Zn3GaAl5 [P3m1] by anisotropic Eliashberg theory in r2SCAN -> anisotropic Eliashberg T$_{c}$ (r2SCAN) 0.9 K